Calculated properties

BaLa₂ZnO₅ (space group I4/mcm) by BLYP -> electronic dielectric constant 4.62
orthorhombic Sb2Se3 (space group Pnma) by revPBE+D3 -> electronic dielectric constant 23.5 [lab value: electronic permittivity 13.7 (Sb2S3 type, single crystal, in the basal plane, 300 K, infrared reflectivity)]
β-cadmium diphosphide (space group P4₃2₁2) by LDA -> electronic dielectric constant 10.4 [lab value: CdP2 (tetragonal): electronic permittivity 8.1 (single crystal, in the basal plane, 300 K, infrared reflectivity oscillator fit)]
cubic magnesium stannide by r2SCAN+D3 -> electronic dielectric constant 14.9 [lab value: electronic permittivity 15.5]